HSE06 run on rhombohedral Zn4KP3 [R-3m, no. 166] finished: theoretical minimum vertical band gap = 1.351 eV
HSE12 run on trigonal LuYCs2S4 [P-3m1, no. 164] finished: theoretical minimum vertical band gap = 4.195 eV
r2SCAN run on tetragonal SrBaK2Sb2 [P-4m2, no. 115] finished: theoretical minimum vertical band gap = 1.587 eV
MN15-L run on chalcopyrite copper gallium diselenide finished: theoretical minimum vertical band gap = 0.951 eV; vs measured: band gap 1.68 eV (chalcopyrite)
PBE0 run on orthorhombic bromine monochloride (BrCl) [Cmcm, no. 63], biaxially strained by +1% in the (100) plane, cell otherwise fixed finished: theoretical minimum vertical band gap = 4.005 eV
HSE06 run on monoclinic GaAgSe2O8 [C2/m, no. 12] finished: theoretical minimum vertical band gap = 3.337 eV
QSGW run on 1T-hafnium disulfide, ε_biax = +1.5% in the (0001) plane finished: theoretical minimum vertical band gap = 3.234 eV
r2SCANh run on cubic TlLi2As [Fm-3m, no. 225], same cell size and shape as Li2TlSb finished: theoretical minimum vertical band gap = 0.469 eV
HSE03 run on orthorhombic Zn3CdSeTe3 [Amm2, no. 38] finished: theoretical minimum vertical band gap = 1.565 eV, directionally averaged hole effective mass (harmonic mean) = 0.234 m₀
r2SCAN+D3(BJ) run on S [Cmcm], at 8 GPa finished: theoretical minimum vertical band gap = 1.040 eV
HSE06 run on rhombohedral Sn2CaBr6 [R-3m, no. 166] finished: theoretical minimum vertical band gap = 2.942 eV
HSE06 run on LiHfRhPb [F-43m] finished: theoretical minimum vertical band gap = 2.158 eV, directionally averaged hole effective mass (harmonic mean) = 0.454 m₀